Formula & Symmetry & System & Method & Remark & Result \\
\hline
Sr6S5Te & C2/m & - & r²SCAN+rVV10 & doubtful & average electron effective mass 0.41 m₀ \\
InAlNSb & P3m1 & - & r²SCAN+SOC & doubtful: it includes the strain energy of another functional's geometry & formation energy -0.1 eV per atom \\
As₂MgSn₂ & Cmc2₁, #36 & - & GGA-PBEsol & - & volume per atom 24 Å^3/atom \\
LiLu₂O₆Ru & P2₁/c, #14 & -2.4% [010] uniaxial strain & PET-OMat-S (machine-learned potential) & - & ΔE vs. the undeformed cell 3.513 meV per atom; uniaxial normal stress (compression negative) -4.136 GPa \\
Al₂CuRh & P4/mmm, #123 & - & DFT-LDA & without LO-TO splitting & highest phonon wavenumber at q = 0 (without LO–TO splitting) 378 cm⁻¹ \\
Na2InAlSeS3 & P1 & - & PET-OMat-S (machine-learned potential) & without LO-TO splitting & highest phonon wavenumber at q = 0 (without LO–TO splitting) 424 cm⁻¹ \\
antifluorite ORb₂ & Fm3̄m, #225 & - & PBE0-1/3 & - & calculated energy gap 4.1 eV \\
As₄Se₃Te₃ & Cm, #8 & - & rVV10 & - & volume per atom 27 Å^3/atom \\
AgZn₃ & I4/mmm, #139 & at the lattice parameters of PdZn₃ & r2SCAN meta-GGA & - & ρλ figure of merit for c-axis transport 9.459 10⁻¹⁶ Ω m² \\
Cu₃O₄Zn & Pmm2, #25 & - & DFT-LDA & - & net spin moment 0.0 μ_B/atom \\
CSi & P3m1, #156 & biaxial ε_∥ = +1.5%, (112̄0) plane & BEEF-vdW & - & ΔE vs. the undeformed cell 7.686 meV per atom; direction-averaged in-plane stress σ_ip (positive for tension) 7.765 GPa \\
Mg2LaCuP3 & P63/mmc & - & r2SCAN meta-GGA & without LO-TO splitting & highest phonon wavenumber at q = 0 (without LO–TO splitting) 380 cm⁻¹ \\